Calculated properties

crystal	system	theory	remark	infrared intensity I⊥ (per cell, field perpendicular to the surface plane) [km/mol]
amorphous SiO2 with 4.1 OH/nm²	band of the antisymmetric C-H stretch of CH3 bonded to C (2 modes per cell) at the reacting site before the step O-H* + O-Ru(EtCp)* → (O)2Ru* + EtCpH (earlier: Ru(EtCp)(dmpd) binds at O-H and loses dmpd as Hdmpd; dmpd = 2,4-dimethylpentadienyl), 1.5 nm² cell	r2SCAN+rVV10	not checked against measurements; one small patch, and a learned potential made the glass	0.3